Computed values

SbPbF7 in P-1, under 2 GPa pressure by r²SCAN+rVV10 → hole conductivity effective mass (directional harmonic mean) 2.876 m_0